Simulation summary

compound; system; theory; length of the new Se-Ga bond in the product [Å]; length of the new H-P bond in the product [Å]
pristine (110) facet of GaP; "reaction H2Se(g) → SeH* + H* (dissociative adsorption; SeH goes to the Ga atom and H to the P atom) at two bonded surface atoms (bare Ga and bare P), simulation box cross-sectional area: 1.25 nm2"; r2SCAN+rVV10; 2.36; 1.41